DFT results

| crystal | system | method | remark | result |
|---|---|---|---|---|
| amorphous HfO2 with 6.7 OH/nm² | reaction C8H11O2Si* + H* → C6H6 + C2H6O2Si* at a full inhibitor layer of trimethoxy(phenyl)silane (bound by SiPh(OMe)3 + H* → SiC8H11O2* + CH4O; 2.5 per nm²), cell footprint 1.19 nm² | r2SCAN+rVV10 | one patch of a glass that a learned potential made; other bonds change too | H–C separation at the saddle point for the bond that forms 1.33 angstrom; Si–C separation at the saddle point for the bond that breaks 2.03 angstrom; O–H separation at the saddle point for the bond that breaks 1.33 angstrom; TS imaginary frequency (lower bound) 1181 cm⁻¹ |
| SiOCH, modeled as methylated amorphous SiO2 with 2.8 Si-CH3 and 1.4 OH per nm² | reaction O-H* + NiCp2 → O-Ni(C5H5)* + CpH (NiCp2 = bis(cyclopentadienyl)nickel) at a full inhibitor layer of (dimethylamino)trimethylsilane (bound by SiMe3(NMe2) + H* → SiC3H9* + C2H7N; 0.7 per nm²), 10 Pa gas pressure, 1.45 nm² cell | transition-state theory on optB88-vdW//r2SCAN+rVV10 | not checked against measurements; one patch of a glass that a learned potential made; the slab may have a lower form; with estimated vibrations | Arrhenius E_a of the reaction from the adsorbed state at 250 °C 1.10 eV; log10 k_fwd (k_fwd in s⁻¹, adsorbed reactant) at 250 °C 1.2; log10(k_−1/s⁻¹) for the reverse step at 250 °C 6.2; Arrhenius activation energy for product desorption into the gas phase at 250 °C 0.82 eV; decadic logarithm of the rate constant for release of the gaseous product from the surface in s⁻¹ at 250 °C 8.9; log10 of the fraction of impinging molecules that react at 250 °C -8.8 |
| bare TiN(100) | reaction [C4H3S]* + Mo(CO)6 → [C4H3S]Mo(CO)5* + CO at a full inhibitor layer of thiophene (bound by thiophene → C4H3S* + ½ H2; 3.9 per nm²), 1.78 nm² cell, gas at 10 Pa | transition-state theory on rev-vdW-DF2//r2SCAN+rVV10 | not checked against measurements; its electronic state is in doubt; other bonds change too; with estimated vibrations | log10 of the net turnover frequency in s⁻¹ at 150 °C, neglecting competing reactions -12.3; log10 of the net turnover frequency in s⁻¹ at 250 °C, neglecting competing reactions -10.4; log10 of the net turnover frequency in s⁻¹ at 350 °C, neglecting competing reactions -9.0 |
| bare W(110) slab | reaction LaCp3 → C15H14La* + H* (by C-H scission; LaCp3 = tris(cyclopentadienyl)lanthanum) at a full inhibitor layer of aniline (bound by aniline → C6H6N* + ½ H2; 2.7 per nm²), cell footprint 1.48 nm² | r2SCAN+rVV10 | an unconfirmed saddle; the inhibitors move aside, over an unknown barrier | length of the reacting C–H bond in the transition-state structure 1.54 angstrom; length of the reacting H–W bond in the transition-state structure 1.77 angstrom; length of the reacting C–W bond in the transition-state structure 2.20 angstrom |
| bare Ru(0001) | reaction Ta(NtBu)(NMe2)3 → Ta(NtBu)(NMe2)2* + NMe2* (Ta(NtBu)(NMe2)3 = (tert-butylimido)tris(dimethylamido)tantalum) at a full inhibitor layer of (dimethylamino)trimethylsilane (bound by SiMe3(NMe2) → SiC5H14N* + ½ H2; 1.9 per nm²), 1.57 nm² cell, gas at 10 Pa | transition-state theory on r2SCAN+rVV10 | not checked against measurements; from a constrained structure, not a true saddle; the inhibitors move aside, over an unknown barrier; with estimated vibrations | log10 k_fwd (k_fwd in s⁻¹, adsorbed reactant) at 250 °C -12.1 |